Simulation summary

formula; symmetry; functional; remark; optical absorption edge taken at α = 1 μm⁻¹ [eV]
BaPdS2; Cmcm; r2SCAN+rVV10 with independent particles and HSE06's gap, where absorption reaches 1 per μm; 0.68 eV above the gap; 1.87
Cd2Cl5(CN); Cm; r2SCAN+rVV10 with independent particles and HSE06's gap, where absorption reaches 1 per μm; by direct transitions alone, 0.53 eV above the indirect gap; 4.21